compound & symmetry & system & theory & remark & result \\
\hline
wurtzite aluminum nitride & P6$_{3}$mc & Y–Ga defect pair ($\mathrm{Y_{Al}}$–$\mathrm{Ga_{Al}}$), charge 0, atom: Ga with 4 N at 1.93 to 1.95 Å, part of the defect & PBEsol ΔSCF on r²SCAN geometries & such values missed their lab check, which had only other elements & core-level Ga 2p binding-energy shift (relative to Ga on Al's site at charge 0) -0.01 eV \\
reaction MoCp2Cl2* → MoCp2Cl* + Cl* on Mo(110) precovered with 5.7 CH3 per nm² & - & simulation cell of 1.75 nm² in the surface plane & harmonic transition-state theory on r²SCAN+rVV10//rev-vdW-DF2 & the same calculation in rev-vdW-DF2 missed its lab check on clean surfaces' barriers; an adsorbed state may be short-lived; may be too fast, as any rise to the separated fragments isn't counted & log10 of the forward rate constant in s⁻¹ (200 °C) 7.0; log10 of the forward rate constant in s⁻¹ (300 °C) 8.0; log10 of the forward rate constant in s⁻¹ (400 °C) 8.7 \\
tetragonal SrTiO3 & I4/mcm & Pt on Ti's site, charge +1, spin 1/2, about C1 symmetry, nucleus: O with 2 Ti at 1.88 to 2.04 Å and 2 Sr at 2.66 to 2.68 Å, 4.24 Å from the atom with the most spin & DFT-HSE06 & some of the distortion may be the host's own & isotropic ¹⁷O hyperfine coupling a -2.08 MHz; axial ¹⁷O hyperfine coupling b (A∥ = a + 2b) -2.97 MHz; quadrupole coupling eQVzz/h of ¹⁷O -1.11 MHz; field-gradient asymmetry η 0.21; net spin on the atom (in its Voronoi cell) 0.017 electrons; net p spin on the atom (in its PAW sphere) 0.015 electrons \\
the aqueous conversion of [Hg(SO4)(OH)(H2O)2]⁻ (distorted seesaw, singlet, ligand bound by 1 sulfuryl O) to [Hg(SO4)(OH)(H2O)]⁻ (T-shaped, singlet, ligand bound by 1 sulfuryl O) & - & balanced by liquid water; ligand, in any protonation state: sulfate & PBE0-D3(BJ)/SMD//B3LYP-D4 with no outer waters & not checked against measurements & standard Gibbs energy change at 25 °C -4.5 kJ/mol \\
a shorted capacitor of monoclinic (P21/c) Hf0.5Zr0.5O2 (001) between Rh(110) electrodes & - & 8 cation planes thick, ordered alloy, clamped to the polar phase's lattice, twofold axis a along the polar phase's long axis, fcc Rh strained to fit the film, abrupt single-domain model & LDA on r²SCAN+rVV10 geometries & not checked against measurements & out-of-plane electric field in the film (magnitude) 0.2 MV/cm \\
cubic intermetallic Mo$_{3}$Al & Pm$\bar{3}$n & Sn substitutional on Al ($\mathrm{Sn_{Al}}$), rich limits from the elemental reference phases or the onset of spontaneous vacancy formation, neglecting secondary compound phases & optB86b-vdW on r²SCAN geometries & not checked against measurements & solution energy (Mo-rich, Sn from bulk Sn) 0.26 eV; solution energy (Al-rich, Sn from bulk Sn) 1.17 eV \\
tetragonal dititanium nitride & P4$_{2}$/mnm & Na substitutional on Ti ($\mathrm{Na_{Ti}}$) & DFT-r2SCAN & - & magnetic moment of Na 0 μB; relaxation volume 4.3 Å³; shortest Na-N distance 2.15 Å \\
cubic titanium monocarbide & Fm$\bar{3}$m & vacancy-mediated migration of Ga, substituting for C, as a complex with a vacant C site & RPBE on r²SCAN geometries & not checked against measurements & solute-vacancy binding energy (positive if they attract) 0.08 eV \\